Simulation summary

* L12 CdPt3: r²SCAN+SOC volume 16.0 Å³/atom
* Ca2AuBi (Fm-3m), -1.5% biaxial strain in the (001) plane: r²SCANh volume 26.6 Å³/atom
* Ga2Ag2Sc (I4/mmm): PET-MAD-S 1.6 (machine-learned potential) volume 18.4 Å³/atom
* FeV2 (P-3m1), external pressure of 5 GPa: r²SCAN-L volume 11.8 Å³/atom